Calculated properties

Mn2P3 (C2/m); r²SCAN; V/N 13.6 Å3/atom
Hf3Fe7Co2 (R-3m); r²SCAN; V/N 13.8 Å3/atom
CsIn(HPO4)2 (P-1); r²SCAN; V/N 13.2 Å3/atom
Sr2Pt6SiB (R-3m); r²SCAN; V/N 18.1 Å3/atom
Ti5B2Bi (I4/mcm); r²SCAN; V/N 15.2 Å3/atom
CaPdCu4 (P-6m2); r²SCAN; V/N 15.3 Å3/atom
Y2CuSi (Amm2); r²SCAN; V/N 22.2 Å3/atom
Ag2CdGeTe3Se (Cm); r2SCAN+rVV10; V/N 30.1 Å3/atom
SrScAsH2 (Cmcm); r²SCAN; V/N 17.1 Å3/atom
Ni5Ir2GaSi2 (P4/mbm); r²SCAN; V/N 11.9 Å3/atom
PbAcO2Cl (I4mm); r2SCAN+rVV10; V/N 21.4 Å3/atom
MnPdPt2 (P4/mmm); r²SCAN; V/N 14.9 Å3/atom